Computed values

With r2SCAN, we obtain for La2YPt3Ge4 (P-4m2) a L* of 74, a CIELAB red-green coordinate a* of 3, a color parameter b* of 1 and a C*_ab of 3.
Calculations on CaLa2InN (P4/mmm) with r2SCAN+rVV10 yield a L* of 74, a CIELAB red-green coordinate a* of 0.00, a color parameter b* of 3 and a C*_ab of 3.